Calculated properties

At the PBEsol level, a (10-10)-oriented hexagonal ThNa2F6 surface (space group P-62m) (10.4 Å film) shows a CBM depth below vacuum of 1.4 eV.
According to PBEsol, a neutral C vacancy in Ti2CN (space group P4/mmm) (32-atom cell) has a mean outward relaxation of the nearest neighbours around the defect of 0.086 Å and a largest displacement magnitude among host-lattice atoms of 0.092 Å.
According to r2SCAN, the neutral C_{i} defect in MgCu2-type Rh2Ba (24-atom cell) has a largest displacement magnitude among host-lattice atoms of 0.205 Å.
According to PET-MAD-S 1.6 (machine-learned potential), hexagonal Al3MgB8 (space group P6/mmm) has a formation energy per atom of -0.1 eV atom⁻¹.
At the PBE+D3(BJ) level, the neutral Ti_{i} defect in 1T-titanium disulfide (space group P-3m1) (27-atom cell, Ti-rich) shows an E_f of -3.0 eV.
At the PBE level, monoclinic ordered Al1.5In0.5GaTe2S2 (space group Pm) shows a mass density of 4.431 g/cm3, an average nearest-neighbor distance of 2.513 Å, a unit-cell edge length a of 6.674 Å, a b of 3.923 Å, a length of lattice vector c of 13.96 Å and a conventional-cell β of 93.12 °.
At the PET-OMat-S (machine-learned potential) level, Cd substituting for Al (site 2 of 3) in GaAlN2 (space group Cm) (1 in 9) shows a ΔE_sub of 5.1 eV.
According to PBEsol, a neutral Hf vacancy in C15 HfFe2 (space group Fd-3m) (24-atom cell, Fe-rich) (remark: doubtful: it includes the strain energy of another functional's geometry) has an E_f of 2.9 eV.
According to PBE+D3(BJ), the (11-20) surface of InAlPAs (space group P3m1) (8.2 Å film) (remark: doubtful: it includes the strain energy of another functional's geometry) has a specific surface energy of 0.8 J/m^2.
According to PBEsol, tetragonal Zr2PbBaO6 (space group P4/mmm) (remark: doubtful) has an effective mass of electrons of 0.70 m0.
At the TPSS level, a (110)-oriented zinc blende ZnO surface (9.7 Å film) shows a calculated band gap of 1.2 eV. In the lab, bulk ZnO (zinc blende, F-43m) shows a band gap of 3.27 eV.
According to PBE, N substituting for O in Ba2LaTaO6 (space group R-3) (8.33% N) has a total magnetic moment per cell of 1 Bohr magnetons and a largest single-site spin moment (m_max) of 0.592 Bohr magnetons.
At the r2SCAN level, a (110)-oriented orthorhombic NiCoGeSi surface (space group Pmm2) (4.4 Å film) shows a mean density of states in a window of roughly ±0.2 eV centred on E_F of 0.893 states/eV per atom.
According to MACE-MPA-0 (machine-learned potential), the (11-20) surface of Nb3VN4 (space group P-6m2) (5.8 Å film) has a specific surface energy of 2.1 J/m^2.
At the RPBE+D3 level, rhombohedral Sn3SSe5 (space group R3) shows an effective mass of electrons of 0.28 m0.
According to PBE, a neutral Al-on-Cu antisite in theta-Al2Cu (space group I4/mcm) (24-atom cell, Al-rich) has an E_f of 0.3 eV.